First-principles data

amorphous InGaZnO4 (cooled at 3 K/ps), O atom (neighbours Ga at 1.80 Å (which has 4 O), Zn at 1.91 Å (4 O), In at 2.21 Å (5 O); 3.5 Å from the defect) at an O vacancy holding one H (charge -1; as H on metal; the missing O was bonded to 2 In and 1 Ga; nearest metals Ga at 1.5 Å, In at 1.8 Å, In at 2.3 Å, Zn at 3.1 Å and Zn at 3.2 Å) / HSE06 on r²SCAN geometries (remark: such values missed their lab check; a learned potential made the glass; it may ionize in a larger cell; metals trap two of the electrons, and in HSE06 such forms are almost never as stable as charge +1; the sign means little, as η is near 1) / ¹⁷O quadrupole coupling C_Q (eQV_zz/h) 4.89 MHz / EFG tensor asymmetry 0.89